Task: estimate the r²SCAN result for Ba2RuO6 in Cmcm.
Answer: E_form -1.86 eV per atom

Q: What does r2SCAN+rVV10 give for TlAg2IO6 in R-3, no. 148?
A: The calculated density is 8.32 g/cc, the decomposition energy ΔEd (compound minus competing phases) is 47 meV per atom and the cohesion energy is 3.14 eV per atom.

Task: estimate the r²SCAN result for Fe2Ru3Al in P4/mmm.
Answer: calculated density 9.33 g/cc, decomposition energy ΔEd (compound minus competing phases) 38 meV per atom, cohesion energy 5.52 eV per atom and total DOS at the Fermi energy 0.70 per eV per atom

Task: estimate the r²SCAN result for Ag3CdFe3F14 in R-3m, no. 166 (remark: the magnetic order is undecided).
Answer: largest atomic magnetic moment 3.99 Bohr magnetons, μ0M 0.19 T and E(lowest non-FM order) − E(FM) -75 meV per magnetic atom

Task: estimate the DD-RSH-CAM with spin-orbit coupling result for ZnBe2Si3N6 in Cm, no. 8.
Answer: computed bandgap 6.71 eV

Q: What does r2SCAN+U give for Li6MnV2O6 in P-3m1?
A: The E_form is -2.04 eV per atom.

Q: What does r²SCAN give for ThTc2O6 in Pnma, no. 62?
A: The largest atomic magnetic moment is 1.49 Bohr magnetons, the μ0M is 0.00 T and the E(lowest non-FM order) − E(FM) is -131 meV per magnetic atom.

Task: estimate the r²SCAN result for Fe5Co3Al20 in Amm2.
Answer: shear modulus G 86 GPa and Young's modulus 210 GPa

Task: estimate the r2SCAN+U result for AgCo2O4 in C2/m, no. 12.
Answer: E_form -0.93 eV per atom

Task: estimate the r²SCAN result for Ni3B2 in P4/mbm, no. 127.
Answer: V/N 8.3 Å3/atom

Task: estimate the r2SCAN+U result for FeVO4 in Cc, no. 9.
Answer: shear modulus G 61 GPa and Young's modulus 157 GPa

Q: What does r2SCAN+rVV10 give for CdMoTe2 in Cm, no. 8?
A: The V/N is 30.9 Å3/atom.